Computed values

* Ru(Me-amd)2(CO)2 adsorbed on Ru(0001) precovered with 5.0 CH3 per nm², 1.59 nm² cell, Me-amd: N,N'-dimethylacetamidinate: rev-vdW-DF2 shortest bond from adsorbate Ru to surface Ru 2.75 Å, shortest bond from adsorbate N to surface Ru 2.24 Å, shortest bond from adsorbate C to surface Ru 2.07 Å, shortest bond from adsorbate O to surface Ru 2.15 Å, longest Ru-N bond length within the adsorbate 2.25 Å, longest C-N bond length within the adsorbate 1.48 Å